DFT results

formula	system	theory	remark	result
a-HfO2/a-In3GaZn2O8 interface with a nearby oxygen vacancy	at a depth of 1.7 Å in amorphous In3GaZn2O8 from interface 1, with 1 Ga, 2 In and 1 Zn nearest neighbors, EF = E_VBM of a-In3GaZn2O8, relative to molecular O2	HSE06	one site in one model; not checked against measurements	formation energy (q = +1) 2.57 eV; formation energy (q = 0) 4.00 eV
atomic H on CH-precovered Ir(111) (3.9 CH/nm²)	1.03 nm² of surface per periodic cell	rev-vdW-DF2	this method missed its lab check on clean surfaces	H2(g)-referenced formation energy -0.44 eV; ΔΔE_ads vs. clean surface (positive = weaker binding) 0.06 eV
SiH2I* on Si/Ti-terminated Ti5Si3(0001)	-	rev-vdW-DF2	this method missed its lab check; the program warned about an electronic state	reaction energy to form it from the gases SiH4, HI and H2 -3.30 eV
CH3CNHCH2 adsorbed on Ni-terminated δ-Ni2Si(100) (axes b < a < c)	-	optB88-vdW//rev-vdW-DF2	the same calculation in rev-vdW-DF2 missed its lab check	reaction energy to form it from the gases CH4, NH3 and H2 2.63 eV